SevenNet-l3i5 (machine-learned potential) gives AgF6Na [R-3] an elastic constant C44 of 10.35 GPa, a Poisson's ratio (Hill average) of 0.297, a longitudinal speed of sound in a polycrystal of 2.175 km/s, a transverse speed of sound in a polycrystal of 1.169 km/s and an elastic Debye temperature of 158.5 K.
DFT (r2SCAN) predicts that As3Mg2PSi2 [C2] has a static permittivity of 10.7.